Computed values

[DD-r²SCAN] α-Al₂O₃, Cu interstitial, total spin moment of 0 μB in the +1 charge state and 1 μB in the 0 charge state (remark: one charge is never the lowest (negative U)): mass-weighted displacement ΔQ between the charge states (+1/0) = 2.92 amu^½ Å, largest displacement of an atom between the charge states (+1/0) = 0.29 Å
[HISS] β-Si₃N₄, O interstitial adjacent to a substitutional P impurity at the Si site, overall spin moment 0 μB when the defect charge is +1, 1 μB when it is 0, metastable arrangement when it is 0 (remark: the pair isn't bound at some charges): mass-weighted displacement ΔQ between the charge states (+1/0) = 1.98 amu^½ Å, largest displacement of an atom between the charge states (+1/0) = 0.23 Å
[HISS] C in Fd-3m, interstitial C, net spin 1 μB at charge -1 and 0 μB at charge -2, in a metastable form at charge -1: mass-weighted displacement ΔQ between the charge states (-1/-2) = 0.28 amu^½ Å, largest displacement of an atom between the charge states (-1/-2) = 0.03 Å
[HISS] diamond cubic Si, substitutional Ge adjacent to substitutional Au, overall spin moment 3 μB when the defect charge is 0, 2 μB when it is -1, metastable arrangement when it is -1 (remark: the spin is unsure; the pair isn't bound at some charges): mass-weighted displacement ΔQ between the charge states (0/-1) = 2.42 amu^½ Å, largest displacement of an atom between the charge states (0/-1) = 0.12 Å
[HSE06 hybrid DFT] 4H-SiC, F interstitial adjacent to a Si-on-C antisite, C(h) site, total magnetization 0 μ_B (q = +1) and 1 μ_B (q = 0), metastable structure at q = +1 (remark: one charge is never the lowest (negative U)): mass-weighted displacement ΔQ between the charge states (+1/0) = 5.59 amu^½ Å, largest displacement of an atom between the charge states (+1/0) = 0.93 Å
[r2SCAN meta-GGA] InGaZnO₄ in P2/m, substitutional Sn impurity at the Ga site adjacent to a substitutional N impurity at the O site, cation-ordered structure, O site coordinated by 2 Ga + 2 Zn (mean distance 2.03 Å), total magnetic moment 1 μB for q = +3 and 0 μB for q = +2 (remark: one charge is never the lowest (negative U); the pair isn't bound at some charges; one charge would lose its carrier to a band): mass-weighted displacement ΔQ between the charge states (+3/+2) = 2.86 amu^½ Å, largest displacement of an atom between the charge states (+3/+2) = 0.22 Å
[r2SCAN meta-GGA] HfZrO4 in Pc, S on O's site, on the O site with 2 Hf + 2 Zr neighbours at a mean 2.19 Å, net spin 0 μB at charge +4 and 1 μB at charge +3, in a metastable form at charge +3 (remark: it has rearranged away from the named sites; one charge is never the lowest (negative U)): mass-weighted displacement ΔQ between the charge states (+4/+3) = 5.37 amu^½ Å, largest displacement of an atom between the charge states (+4/+3) = 0.65 Å
[HSE06 hybrid DFT] an As vacancy near the interface of pseudomorphic In0.5Ga0.5As on InP(001), 6.6 Å into the In0.5Ga0.5As from interface 1, at a site bonded to 2 Ga + 2 In (remark: one site in one model; one charge is only metastable; not converged with the cell's size; this method missed its lab check; includes rebonding): mass-weighted displacement ΔQ between the charge states (+1/-1) = 12.2 amu^½ Å
[HSE06 hybrid DFT] α-quartz SiO₂, O vacancy adjacent to a substitutional C impurity at the Si site, total spin moment of 1 μB in the -1 charge state and 0 μB in the -2 charge state (remark: it has rearranged away from the named sites): mass-weighted displacement ΔQ between the charge states (-1/-2) = 3.33 amu^½ Å, largest displacement of an atom between the charge states (-1/-2) = 0.27 Å
[HSE06 hybrid DFT] wurtzite BeO, O vacancy, total spin moment of 1 μB in the -1 charge state and 0 μB in the -2 charge state (remark: one charge is never the lowest (negative U)): mass-weighted displacement ΔQ between the charge states (-1/-2) = 3.35 amu^½ Å, largest displacement of an atom between the charge states (-1/-2) = 0.58 Å
[HSE06 hybrid DFT] monoclinic HfO₂ in P2₁/c, O vacancy adjacent to a substitutional S impurity at the O site, O sites: CN = 3 to Hf, d_avg = 2.08 Å, and CN = 3 to Hf, d_avg = 2.08 Å, M = 0 μB (q = 0), 1 μB (q = -1), metastable at q = 0 (remark: one charge is never the lowest (negative U)): mass-weighted displacement ΔQ between the charge states (0/-1) = 2.85 amu^½ Å, largest displacement of an atom between the charge states (0/-1) = 0.16 Å
[HSE06 hybrid DFT] wurtzite GaN in P63mc, P on N's site next to a vacancy of Ga, net spin 1 μB at charge -2 and 0 μB at charge -3 (remark: the same atoms are lower as another defect): mass-weighted displacement ΔQ between the charge states (-2/-3) = 1.73 amu^½ Å, largest displacement of an atom between the charge states (-2/-3) = 0.17 Å
[r2SCAN meta-GGA] zircon-type HfSiO₄, substitutional Zn impurity at the Hf site, total spin moment of 1 μB in the +1 charge state and 0 μB in the 0 charge state (remark: the same atoms are lower as another defect; the spin is unsure; one charge would lose its carrier to a band): mass-weighted displacement ΔQ between the charge states (+1/0) = 0.69 amu^½ Å, largest displacement of an atom between the charge states (+1/0) = 0.02 Å
[HSE06 hybrid DFT] anatase TiO2 in I41/amd, Mn on Ti's site, net spin 2 μB at charge +1 and 3 μB at charge 0 (remark: the same atoms are lower as another defect; the spin is unsure; may be a broken-symmetry spin state): mass-weighted displacement ΔQ between the charge states (+1/0) = 2.37 amu^½ Å, largest displacement of an atom between the charge states (+1/0) = 0.24 Å
[DD-r²SCAN] baddeleyite (ZrO₂), substitutional Ti impurity at the Zr site, total spin moment of 1 μB in the -1 charge state and 2 μB in the -2 charge state: mass-weighted displacement ΔQ between the charge states (-1/-2) = 1.32 amu^½ Å, largest displacement of an atom between the charge states (-1/-2) = 0.11 Å
[DD-r²SCAN] β-Ga2O3 in C2/m, Rh on Ga's site, on the Ga site with 6 O neighbours at a mean 2.00 Å, net spin 1 μB at charge +1 and 0 μB at charge 0: mass-weighted displacement ΔQ between the charge states (+1/0) = 1.22 amu^½ Å, largest displacement of an atom between the charge states (+1/0) = 0.08 Å